Computed values

r2SCAN, of the electrons alone, at long wavelengths run on K3LiCa4B4O12 [R3] finished: refractive index = 1.582, double refraction = 0.011
PBEsol run on Ti2CN [R-3m] finished: electrical resistivity of a square nanowire 8 nm wide at 300 K = 23.4 μΩ cm
PBEsol, at 300 K with vibrations run on Th4Si3 [I-43d] finished: PBEsol volume at 300 K including vibrational effects = 25.40 Å³/atom
PBE run on Y4ScGe3 [P-31m] finished: mean atomic volume = 24.1 Å³/atom
HSE06 run on K2TeI2Br4 [I4/m] finished: calculated VBM–CBM gap = 2.29 eV
HSE06 run on Hg4B4O8·H2O [C2] finished: calculated VBM–CBM gap = 4.31 eV
r2SCAN+rVV10, for the best-conducting or the mean polarisation run on HgI4 [C2/c] (remark: above a zero of ε1 at 3.04 eV that is too damped to count) finished: lowest plasmon excitation energy (polarization-averaged or polarized along the best-conducting direction) = 4.42 eV
r²SCAN run on LaO(OH) [Pmn21] finished: magnetic moment = 0.00 Bohr magnetons per atom